Calculated properties

Formula & Space group & Case & Functional & Result \\
\hline
tetragonal CaMnAsH & P4/nmm & neutral calcium vacancy, 32-atom supercell & DFT-LDA & D(E) averaged from about 0.4 eV below to about 0.4 eV above E$_{F}$ 0.588 states/eV per atom; spin polarization ratio near the Fermi energy -3.03 %; total magnetic moment per cell 27.54 μ_B; largest local spin magnetic moment μ$_{spin}$ 3.696 μ_B \\
hexagonal WC & - & - & HSE & D(E) averaged from about 0.4 eV below to about 0.4 eV above E$_{F}$ 0.100 states/eV per atom \\
tetragonal MnNiCu$_{2}$ & P4/mmm & neutral interstitial hydrogen atom, 32-atom supercell & GGA-PBEsol & D(E) averaged from about 0.4 eV below to about 0.4 eV above E$_{F}$ 0.547 states/eV per atom; spin polarization ratio near the Fermi energy -47.24 %; total magnetic moment per cell 36.36 μ_B; largest local spin magnetic moment μ$_{spin}$ 3.571 μ_B \\
rhombohedral Ti$_{3}$Ta$_{2}$Al$_{2}$C$_{3}$ & R3m & - & SOGGA & D(E) averaged from about 0.4 eV below to about 0.4 eV above E$_{F}$ 0.344 states/eV per atom \\